Relaxed structures from a DFT study of randomly placed W atoms on Cu sites in Cu (Fm-3m); 5.8 per 100 lattice sites

They can include metastable forms, forms that only their symmetry keeps from distorting, and reference structures, such as a clean host or a free molecule. Many lattices were held, and may come from another functional. Learned potentials proposed many of the starting structures, and made any amorphous part.

A periodic cell (196 Cu and 12 W atoms), relaxed in PBEsol with the lattice free:
208
Lattice="3.5925 -8.9946 8.9816 3.6245 -7.1864 -10.7815 12.5902 5.379 -0.0245" pbc="T T T"
Cu 7.192 -5.423 -9.061
Cu 9.085 -3.673 -9.105
Cu 5.373 -7.196 -9.001
Cu 10.864 -5.424 -9.015
Cu 12.616 -3.634 -9.008
Cu 16.212 -3.605 -8.993
Cu 14.425 -1.827 -8.972
Cu 5.42 -8.972 -7.187
Cu 9.007 -8.96 -7.219
Cu 3.599 -7.219 -7.172
Cu 10.843 -7.199 -7.217
Cu 7.19 -7.142 -7.24
Cu 5.342 -5.425 -7.223
Cu 9.052 -5.39 -7.239
Cu 12.632 -5.438 -7.202
Cu 16.217 -5.395 -7.23
W 7.181 -3.595 -7.219
Cu 10.85 -3.627 -7.21
Cu 14.386 -3.635 -7.224
Cu 12.593 -1.82 -7.228
Cu 14.417 -0.014 -7.178
Cu 16.197 -3.628 -5.451
Cu 5.431 -10.807 -5.449
Cu 8.995 -10.79 -5.36
Cu 7.217 -8.99 -5.431
Cu 5.421 -7.177 -5.411
Cu 12.62 -7.211 -5.384
Cu 16.223 -7.179 -5.449
W 8.981 -7.137 -5.387
Cu 3.622 -5.387 -5.398
Cu 7.146 -5.392 -5.366
Cu 10.863 -5.395 -5.407
Cu 14.412 -5.411 -5.421
Cu 5.345 -3.584 -5.354
Cu 12.63 -3.613 -5.419
Cu 10.851 -1.83 -5.388
Cu 14.395 -1.824 -5.444
Cu 12.588 -0.011 -5.434
Cu 10.768 -8.936 -5.337
Cu 9.056 -3.674 -5.333
Cu 7.159 -1.771 -5.311
Cu 16.237 -8.963 -3.663
Cu 18.014 -7.192 -3.664
Cu 8.98 -12.627 -3.592
Cu 7.21 -10.831 -3.621
Cu 10.784 -10.81 -3.553
Cu 14.441 -10.796 -3.618
W 5.43 -9.016 -3.603
Cu 8.973 -8.983 -3.566
Cu 12.604 -8.973 -3.584
Cu 3.61 -7.202 -3.63
Cu 7.193 -7.166 -3.551
Cu 14.413 -7.196 -3.621
Cu 10.817 -7.142 -3.584
Cu 5.38 -5.396 -3.58
Cu 12.633 -5.389 -3.613
Cu 16.201 -5.43 -3.638
Cu 3.603 -3.562 -3.57
Cu 7.186 -3.616 -3.61
Cu 10.833 -3.633 -3.584
Cu 14.423 -3.607 -3.639
Cu 12.606 -1.854 -3.608
Cu 5.362 -1.763 -3.597
Cu 9.04 -1.814 -3.632
Cu 7.211 0.038 -3.607
Cu 10.836 -0.018 -3.626
W 14.378 0.008 -3.622
Cu 12.576 1.826 -3.647
Cu 8.998 -5.381 -3.538
Cu 14.449 -12.636 -1.855
Cu 12.636 -10.802 -1.853
Cu 8.957 -14.431 -1.821
Cu 10.785 -12.654 -1.845
Cu 7.183 -12.591 -1.829
Cu 5.43 -10.808 -1.779
Cu 8.942 -10.8 -1.838
W 16.264 -10.789 -1.849
Cu 7.216 -8.995 -1.77
Cu 14.435 -8.977 -1.844
Cu 18.045 -8.973 -1.84
Cu 10.791 -8.948 -1.847
Cu 5.398 -7.176 -1.777
Cu 9.001 -7.173 -1.787
Cu 12.621 -7.155 -1.824
Cu 16.25 -7.197 -1.849
Cu 3.626 -5.404 -1.791
Cu 7.184 -5.364 -1.774
Cu 10.822 -5.4 -1.789
Cu 14.431 -5.37 -1.841
Cu 5.382 -3.595 -1.785
Cu 9.028 -3.609 -1.789
Cu 12.614 -3.623 -1.808
Cu 16.207 -3.617 -1.809
Cu 1.782 -3.548 -1.782
Cu 14.405 -1.862 -1.818
Cu 3.592 -1.777 -1.794
W 7.215 -1.798 -1.807
Cu 10.808 -1.826 -1.82
Cu 5.382 0.013 -1.805
Cu 9.053 0.005 -1.827
Cu 12.558 -0.02 -1.811
Cu 10.832 1.792 -1.826
Cu 12.587 3.591 -1.827
Cu 8.894 -12.659 -0.069
Cu 14.411 -10.795 -0.051
Cu 12.627 -8.945 -0.066
Cu 7.157 -14.413 -0.004
Cu 7.217 -10.786 0.009
W 10.768 -10.819 -0.013
Cu 5.439 -8.98 -0.002
Cu 8.974 -8.95 -0.009
Cu 16.249 -8.995 -0.004
Cu 3.625 -7.234 0.025
Cu 7.18 -7.163 -0.019
Cu 10.804 -7.2 -0.022
W 14.454 -7.163 -0.013
Cu 18.016 -7.2 0
Cu 5.381 -5.382 0.014
Cu 9.004 -5.407 -0.006
Cu 12.594 -5.387 -0.001
Cu 16.248 -5.365 -0.018
Cu 3.592 -3.556 0.004
Cu 7.209 -3.609 0.027
Cu 10.8 -3.61 -0.018
Cu 14.4 -3.628 -0.003
Cu 1.776 -1.791 0.017
Cu 5.389 -1.774 0.016
Cu 9.039 -1.797 0.006
Cu 12.58 -1.849 -0.005
Cu 3.567 -0.031 -0.007
Cu 7.229 0.019 -0.016
Cu 10.819 -0.014 -0.018
W 14.406 -0.039 -0.015
Cu 5.403 1.724 -0.027
Cu 9.041 1.784 -0.038
Cu 12.59 1.79 0.005
Cu 10.82 3.555 -0.021
Cu 7.2 -12.581 1.797
Cu 5.428 -10.756 1.786
W 12.549 -10.824 1.786
Cu 8.922 -10.74 1.844
Cu 14.422 -8.988 1.787
Cu 7.189 -8.949 1.792
Cu 10.753 -8.931 1.832
Cu 5.398 -7.191 1.795
Cu 8.982 -7.196 1.766
Cu 12.597 -7.206 1.797
Cu 16.245 -7.179 1.808
Cu 3.622 -5.399 1.82
Cu 7.187 -5.424 1.781
Cu 10.812 -5.423 1.763
Cu 14.406 -5.373 1.812
Cu 1.811 -3.575 1.822
Cu 5.372 -3.586 1.768
Cu 9.038 -3.614 1.774
Cu 12.593 -3.622 1.789
Cu 16.21 -3.615 1.784
Cu 14.385 -1.86 1.793
Cu 3.576 -1.777 1.805
Cu 7.218 -1.775 1.753
Cu 10.83 -1.813 1.781
Cu 5.4 0.003 1.784
Cu 9.04 0.007 1.76
Cu 12.58 -0.018 1.797
Cu 10.797 1.782 1.781
Cu 9.037 -5.493 3.547
Cu 9.056 -1.744 3.535
Cu 14.395 -0.03 3.538
Cu 5.43 -12.546 3.58
Cu 7.166 -10.754 3.599
Cu 5.4 -8.979 3.58
Cu 12.613 -8.975 3.612
Cu 8.959 -8.941 3.618
Cu 3.588 -7.215 3.589
Cu 7.173 -7.186 3.599
Cu 10.806 -7.199 3.593
Cu 14.401 -7.188 3.561
Cu 5.385 -5.424 3.606
Cu 12.594 -5.419 3.582
Cu 16.206 -5.387 3.568
Cu 3.617 -3.601 3.579
W 7.234 -3.601 3.632
Cu 10.821 -3.626 3.559
Cu 14.38 -3.62 3.595
Cu 12.595 -1.816 3.583
Cu 10.807 0.005 3.578
W 8.956 -3.632 5.341
Cu 16.188 -3.624 5.341
Cu 14.392 -1.801 5.343
Cu 5.392 -10.777 5.387
Cu 7.17 -8.983 5.39
Cu 5.361 -7.232 5.391
Cu 8.981 -7.192 5.409
Cu 12.641 -7.213 5.373
Cu 10.825 -5.451 5.376
Cu 3.6 -5.411 5.359
Cu 14.387 -5.404 5.353
Cu 12.579 -3.608 5.36
Cu 10.809 -1.778 5.367
Cu 7.141 -5.485 5.451
Cu 12.622 -5.432 7.14
Cu 14.412 -3.61 7.101
Cu 5.364 -9.015 7.186
Cu 7.152 -7.253 7.196
Cu 3.578 -7.203 7.16
Cu 10.818 -7.219 7.16
Cu 8.984 -5.46 7.215
Cu 16.142 -3.634 8.944

A periodic cell (196 Cu and 12 W atoms), relaxed in PBEsol with the lattice free:
208
Lattice="3.5824 -7.2163 -10.7691 -10.7708 3.5993 -7.1814 7.1804 10.8182 -3.5804" pbc="T T T"
Cu -1.686 3.595 -19.747
Cu 0.045 5.398 -19.737
Cu -1.703 1.716 -17.981
Cu 0.052 3.599 -17.955
Cu 1.82 5.405 -17.951
Cu -1.725 5.488 -17.98
Cu 0.055 7.204 -17.993
Cu -7.159 -3.608 -17.919
Cu -5.335 -1.816 -17.859
Cu -3.55 -0.004 -17.931
W -3.494 3.604 -17.922
Cu -7.173 -1.8 -16.15
Cu 3.531 1.807 -16.173
W -1.811 3.606 -16.173
Cu 5.319 3.659 -16.195
Cu 3.569 5.399 -16.156
W 0.026 8.962 -16.167
Cu -5.345 -3.619 -16.149
Cu -3.536 -1.782 -16.145
Cu -5.369 -0.013 -16.126
Cu -1.766 0.003 -16.14
Cu -3.588 1.724 -16.087
Cu 0.045 1.771 -16.148
Cu 1.784 3.61 -16.147
Cu 0.044 5.447 -16.146
Cu -3.626 5.476 -16.108
Cu -1.799 7.175 -16.142
Cu 1.855 7.193 -16.143
Cu -3.566 -3.616 -14.375
W -0.041 -3.627 -14.376
Cu -5.33 -1.815 -14.393
Cu 1.733 -1.773 -14.374
Cu -7.176 -0.021 -14.374
Cu 3.518 -0.008 -14.357
W 5.406 1.814 -14.382
Cu -1.814 -1.783 -14.346
Cu -3.579 -0.006 -14.324
Cu -0.012 -0.002 -14.35
Cu -5.389 1.791 -14.334
Cu -1.764 1.771 -14.324
Cu 1.781 1.792 -14.346
Cu -3.596 3.605 -14.315
Cu 0.048 3.615 -14.313
Cu 3.535 3.627 -14.346
Cu 7.209 3.68 -14.299
Cu -1.783 5.432 -14.318
Cu 1.792 5.422 -14.33
Cu 5.342 5.385 -14.337
Cu -3.583 7.223 -14.343
Cu 0.012 7.197 -14.315
Cu 3.584 7.18 -14.321
Cu -1.806 8.999 -14.346
Cu 1.836 8.99 -14.33
Cu -0.016 -5.448 -12.554
Cu 3.496 -1.814 -12.552
Cu 5.352 -0.053 -12.582
Cu -5.348 -0.016 -12.573
Cu -7.167 1.755 -12.573
Cu -3.569 1.807 -12.572
Cu 7.227 1.836 -12.564
Cu -5.394 3.598 -12.571
Cu -1.777 3.602 -12.567
Cu 9.003 3.643 -12.557
Cu -3.587 5.399 -12.573
Cu -5.363 7.203 -12.57
Cu -3.585 8.993 -12.562
Cu 0.007 9.008 -12.56
Cu -1.798 10.793 -12.564
Cu -1.827 -3.642 -12.535
Cu 1.724 -3.586 -12.52
Cu -3.572 -1.822 -12.549
Cu -0.046 -1.792 -12.528
Cu -1.799 -0.011 -12.531
Cu 1.728 -0.003 -12.543
Cu -0.007 1.8 -12.543
Cu 3.521 1.818 -12.537
Cu 1.785 3.615 -12.523
Cu 5.358 3.642 -12.529
Cu 0.008 5.401 -12.535
Cu 3.569 5.404 -12.523
Cu 7.134 5.416 -12.521
Cu -1.788 7.216 -12.548
Cu 1.792 7.209 -12.534
Cu 5.366 7.183 -12.534
Cu 3.608 8.978 -12.541
Cu -7.159 -0.033 -10.777
Cu -3.586 -0.018 -10.777
Cu -8.979 1.773 -10.772
Cu -5.341 1.787 -10.803
Cu -1.815 1.801 -10.771
Cu 5.383 1.833 -10.783
Cu -7.163 3.596 -10.791
Cu -3.587 3.605 -10.792
Cu -0.03 3.605 -10.756
Cu 7.174 3.611 -10.764
Cu -5.373 5.394 -10.794
Cu -1.806 5.401 -10.796
Cu 1.779 5.412 -10.756
Cu 8.958 5.395 -10.778
Cu -3.576 7.186 -10.786
Cu -0.007 7.208 -10.769
Cu -5.322 8.983 -10.753
Cu -1.794 9.001 -10.778
Cu 1.795 8.992 -10.755
Cu -3.546 10.81 -10.786
Cu 0.016 10.776 -10.756
Cu -1.793 12.619 -10.754
Cu 1.763 -5.376 -10.715
Cu -0.056 -3.634 -10.744
Cu -1.815 -1.827 -10.744
Cu 1.711 -1.802 -10.707
Cu 5.391 -1.815 -10.716
Cu -0.034 0.01 -10.731
W 3.567 -0.006 -10.738
Cu 1.742 1.817 -10.732
Cu 3.572 3.603 -10.741
Cu 5.362 5.407 -10.723
Cu 3.577 7.199 -10.739
Cu 7.143 7.193 -10.745
Cu 3.526 -3.534 -10.647
Cu -0.054 -1.82 -8.953
Cu -5.343 -0.046 -8.975
Cu -1.835 -0.013 -8.987
W -7.133 1.79 -8.965
Cu -3.601 1.789 -8.985
Cu -0.049 1.808 -8.966
Cu -8.97 3.613 -8.984
Cu -5.347 3.622 -8.989
Cu -1.818 3.596 -8.988
Cu 1.767 3.611 -8.992
Cu 5.376 3.622 -8.96
Cu -7.169 5.386 -8.979
Cu -3.569 5.404 -9.001
Cu -0.032 5.397 -8.999
Cu 3.56 5.392 -8.972
Cu 7.193 5.393 -8.976
Cu -5.355 7.158 -8.997
Cu -1.794 7.196 -9.001
Cu 1.77 7.207 -8.976
Cu 5.371 7.189 -8.959
Cu -7.094 8.98 -8.983
Cu -3.538 8.988 -9.001
Cu -0.02 8.996 -8.986
Cu 3.58 9.01 -8.967
Cu -1.785 10.812 -8.997
Cu 1.79 10.797 -8.978
Cu 0.002 12.6 -8.994
Cu 1.738 -3.621 -8.939
Cu 3.574 -1.793 -8.902
Cu 1.747 0.012 -8.915
Cu 5.41 0.011 -8.936
Cu 3.579 1.826 -8.946
Cu -1.82 -1.828 -7.168
Cu 1.768 -1.841 -7.196
Cu -3.59 -0.031 -7.189
Cu -0.07 -0.008 -7.195
Cu 3.597 0.01 -7.185
Cu -5.352 1.785 -7.165
Cu -1.828 1.798 -7.206
Cu 1.761 1.838 -7.193
Cu 5.38 1.826 -7.161
Cu -7.164 3.618 -7.174
Cu -3.599 3.61 -7.203
Cu -0.027 3.602 -7.207
Cu 3.575 3.62 -7.186
Cu -5.368 5.418 -7.201
Cu -1.804 5.397 -7.214
Cu 1.742 5.384 -7.21
Cu 5.403 5.408 -7.197
Cu -3.562 7.183 -7.21
Cu -0.047 7.201 -7.222
Cu 3.571 7.203 -7.227
Cu 7.184 7.198 -7.178
Cu -1.802 8.997 -7.202
Cu 1.745 9.03 -7.209
Cu 5.409 9.013 -7.194
Cu -0.046 10.807 -7.207
Cu 3.581 10.823 -7.191
Cu 1.756 12.596 -7.209
Cu 1.783 -3.61 -5.399
Cu -0.032 -1.842 -5.405
Cu -1.816 -0.016 -5.398
W 1.761 -0.022 -5.418
Cu -3.586 1.777 -5.422
Cu -0.054 1.814 -5.405
Cu 3.593 1.828 -5.414
Cu -5.401 3.602 -5.424
Cu -1.827 3.617 -5.445
Cu 1.758 3.602 -5.39
Cu -3.612 5.43 -5.416
Cu -0.047 5.399 -5.426
W 3.592 5.437 -5.38
Cu -1.795 7.197 -5.408
Cu 1.686 7.172 -5.439
Cu 5.448 7.216 -5.371
Cu 7.199 9.03 -5.374
Cu 5.391 10.807 -5.356
W 3.545 8.989 -5.333
Cu 1.803 1.795 -3.651
Cu -0.092 3.666 -3.655
Cu -0.023 -0.011 -3.588
Cu -1.813 1.791 -3.609
Cu 3.603 3.586 -3.603
Cu 1.749 5.431 -3.611
Cu 5.453 9.035 -3.556
Cu 3.656 7.166 -3.49
W 0.026 1.901 -1.755
W 1.75 3.611 -1.781

A periodic cell (196 Cu and 12 W atoms), relaxed in PBEsol with the lattice free:
208
Lattice="-0.0207 7.1959 10.7721 -0.0065 -10.7938 7.1814 14.4047 -0.0066 -0.023" pbc="T T T"
Cu -0.003 -1.788 1.794
Cu 3.626 -1.787 1.785
Cu 7.202 -1.776 1.775
W 10.741 -1.797 1.773
Cu 1.8 0.018 1.771
Cu 5.402 -0.031 1.795
Cu 8.966 0.022 1.779
Cu 12.606 0.001 1.761
Cu 1.818 -1.758 3.539
Cu 5.403 -5.379 3.577
Cu 0 -3.611 3.55
Cu 3.602 -3.577 3.567
Cu 7.196 -3.576 3.563
Cu 10.794 -3.605 3.593
Cu 5.415 -1.8 3.58
Cu 8.962 -1.79 3.611
Cu 12.591 -1.791 3.552
Cu 0.002 0.05 3.552
Cu 3.613 -0.011 3.569
Cu 7.195 -0.024 3.613
Cu 10.759 0.003 3.608
Cu 1.824 1.775 3.596
Cu 5.39 1.774 3.609
Cu 8.99 1.769 3.624
Cu 12.55 1.762 3.58
Cu 1.785 -7.22 5.341
Cu 5.409 -7.208 5.298
Cu 9.014 -7.199 5.304
Cu 12.597 -7.207 5.331
Cu 3.592 -5.389 5.32
Cu 7.213 -5.365 5.337
Cu 10.792 -5.419 5.325
Cu 14.393 -5.407 5.344
Cu 1.795 -3.601 5.33
Cu 5.402 -3.58 5.347
Cu 9.001 -3.593 5.336
Cu 12.6 -3.622 5.347
Cu 3.596 -1.787 5.347
W 0.007 -1.769 5.363
Cu 7.187 -1.812 5.392
Cu 10.807 -1.8 5.365
Cu 1.842 0.034 5.382
Cu 5.391 -0.012 5.357
Cu 8.989 -0.019 5.419
Cu 12.577 0.018 5.365
Cu -0.003 1.745 5.414
Cu 3.627 1.796 5.386
Cu 7.178 1.791 5.376
Cu 10.768 1.803 5.406
Cu 1.842 3.59 5.403
Cu 5.384 3.596 5.387
Cu 12.557 3.585 5.426
Cu 9.036 -9.094 7.1
Cu 1.797 -9.024 7.143
Cu 12.577 -9.014 7.121
W 3.636 -7.209 7.141
Cu 10.773 -7.218 7.108
Cu 14.389 -7.232 7.105
Cu 12.575 -5.425 7.125
Cu 9.034 -5.32 7.113
Cu 10.821 -3.607 7.123
Cu 8.986 -1.849 7.149
Cu 7.153 0.005 7.136
Cu 8.967 1.827 7.146
Cu 0.009 3.573 7.138
Cu 14.395 -10.796 7.157
Cu 5.41 -9.061 7.153
W 7.275 -7.239 7.183
Cu 1.774 -5.417 7.161
Cu 5.418 -5.378 7.172
Cu 0.004 -3.604 7.168
W 3.586 -3.591 7.192
Cu 7.183 -3.608 7.158
Cu 1.798 -1.78 7.189
Cu 5.411 -1.797 7.177
Cu 12.595 -1.815 7.158
Cu -0.01 0.014 7.203
Cu 3.642 -0.006 7.171
Cu 10.803 -0.016 7.16
Cu 1.825 1.812 7.172
Cu 5.395 1.799 7.175
Cu 12.589 1.804 7.157
Cu 3.624 3.591 7.194
Cu 7.169 3.593 7.164
Cu 10.759 3.62 7.17
Cu 10.78 -9.055 8.948
Cu 14.38 -8.978 8.916
W 8.948 -7.197 8.942
Cu 12.483 -7.242 8.919
Cu 10.808 -1.883 8.922
Cu 12.625 -0.003 8.94
Cu 10.807 1.852 8.895
Cu 12.585 3.606 8.934
W 0.028 5.397 8.941
Cu 7.169 5.393 8.944
Cu 7.145 -9.075 9.02
Cu 3.622 -9.035 8.977
Cu 1.851 -7.273 8.962
Cu 5.407 -7.207 9.012
W -0.012 -5.476 9.042
Cu 3.575 -5.402 9.027
Cu 10.809 -5.359 8.954
Cu 7.165 -5.326 9.009
Cu 1.784 -3.572 9.032
Cu 5.382 -3.59 9.015
Cu 8.987 -3.607 8.966
Cu 12.596 -3.611 8.962
Cu 3.622 -1.781 9.02
Cu 7.162 -1.848 8.974
Cu 14.384 -1.83 8.971
W 1.809 0.029 9.008
Cu 5.42 -0.004 8.991
W 8.981 -0.016 9.008
Cu -0.013 1.847 8.978
Cu 3.647 1.804 8.991
Cu 7.14 1.832 8.976
Cu 1.827 3.567 8.978
Cu 5.385 3.628 8.983
Cu 8.95 3.588 8.956
Cu 3.578 5.402 8.973
Cu 10.779 5.365 8.96
W 10.742 0.002 10.683
Cu 12.605 1.828 10.742
Cu 10.77 3.564 10.736
Cu 8.945 5.385 10.71
Cu 12.591 5.376 10.744
Cu 3.595 -7.225 10.782
Cu 7.167 -7.199 10.802
Cu 10.816 -7.212 10.808
W 14.364 -7.172 10.763
Cu 5.374 -5.399 10.787
Cu 8.993 -5.356 10.783
Cu 12.5 -5.354 10.82
Cu -0.009 -3.603 10.833
Cu 3.606 -3.576 10.805
Cu 7.167 -3.614 10.811
Cu 10.768 -3.572 10.782
Cu 8.921 -1.878 10.819
Cu 1.781 -1.799 10.824
Cu 5.405 -1.793 10.809
Cu 12.6 -1.83 10.757
Cu 3.629 0.013 10.82
Cu 7.147 0.003 10.815
Cu 14.364 0.005 10.754
Cu 1.797 1.829 10.812
Cu 5.388 1.815 10.793
Cu 8.913 1.869 10.802
Cu 0.01 3.608 10.801
Cu 3.599 3.607 10.784
Cu 7.145 3.628 10.773
Cu 1.811 5.403 10.795
Cu 5.38 5.412 10.754
Cu 1.855 -5.362 10.856
Cu 8.976 -7.186 12.539
Cu 12.588 3.583 12.541
Cu 3.63 -5.403 12.567
Cu 7.174 -5.408 12.56
Cu 10.742 -5.387 12.57
Cu 14.382 -5.375 12.597
Cu 1.802 -3.587 12.602
Cu 5.384 -3.604 12.573
Cu 8.975 -3.612 12.603
Cu 12.567 -3.579 12.576
Cu 3.593 -1.799 12.58
Cu 7.166 -1.81 12.601
Cu 10.777 -1.818 12.576
Cu 14.381 -1.782 12.553
Cu 1.783 0.003 12.56
Cu 5.38 0 12.613
Cu 8.958 0.003 12.571
Cu 12.601 0.005 12.567
Cu -0.012 1.784 12.565
Cu 3.591 1.813 12.584
Cu 7.141 1.806 12.581
Cu 10.774 1.827 12.563
Cu 1.791 3.614 12.583
Cu 5.378 3.619 12.564
Cu 8.934 3.594 12.565
Cu 1.838 -5.412 14.327
Cu 12.558 -5.394 14.325
Cu -0.011 -3.56 14.34
Cu 3.595 -3.607 14.341
Cu 7.174 -3.636 14.338
Cu 1.781 -1.792 14.337
Cu 5.381 -1.823 14.345
Cu 8.983 -1.811 14.337
Cu 12.577 -1.801 14.336
Cu 3.564 -0.004 14.339
Cu 10.789 0.005 14.307
Cu 1.769 1.791 14.332
Cu 8.972 1.802 14.324
Cu 12.585 1.794 14.332
Cu 5.375 -5.407 14.354
Cu 8.962 -5.426 14.352
Cu 10.775 -3.623 14.362
Cu -0.022 -0.005 14.363
Cu 7.187 0 14.352
Cu 1.807 -3.575 16.133
Cu 5.375 -3.618 16.13
Cu 8.982 -3.635 16.103
Cu 12.566 -3.601 16.113
Cu 7.195 -1.852 16.088
Cu 3.594 -1.816 16.106
Cu 10.777 -1.798 16.085
Cu 14.37 -1.826 16.119
Cu 3.576 -3.6 17.939
Cu 7.175 -3.61 17.919
Cu 10.786 -3.614 17.884
